In5AsSb4 [Cm] by MACE-MPA-0+D3(BJ) (machine-learned potential) => bulk modulus B 46 GPa
tetragonal Ti$_{2}$TaMo$_{3}$ [#99] by EAM (force field) => bulk modulus B 189 GPa
Ti3In3Al2 [P-62m] by PET-OMat-S (machine-learned potential) => bulk modulus B 85 GPa
monoclinic La$_{6}$BiSe$_{5}$ [#12] by PET-OMAD-S (machine-learned potential) => bulk modulus B 67 GPa
monoclinic MgHg$_{2}$Te$_{3}$ [#9] by PET-OMat-S+D3(BJ) (machine-learned potential) => bulk modulus B 38 GPa
orthorhombic Sc$_{2}$Pt$_{5}$Zn [#55] by GGA-PBEsol => bulk modulus B 203 GPa
monoclinic RbLiH$_{2}$Br$_{2}$Cl$_{2}$ [#5] by PET-MAD-S 1.6 (machine-learned potential) => bulk modulus B 12 GPa
monoclinic Ag$_{5}$Sn [#12] by PET-OMAD-S (machine-learned potential) => bulk modulus B 94 GPa
Zr3Ir2NiZnAl2 [Amm2] by GGA-PBEsol => bulk modulus B 166 GPa
orthorhombic K$_{3}$NbO$_{2}$Se$_{2}$ [#42] by r²SCAN => bulk modulus B 15 GPa
monoclinic RbNaPb$_{2}$Sb$_{2}$ [#8] by GGA-PBEsol => bulk modulus B 21 GPa
monoclinic Ba$_{4}$Au$_{3}$ [#12] by r²SCAN => bulk modulus B 21 GPa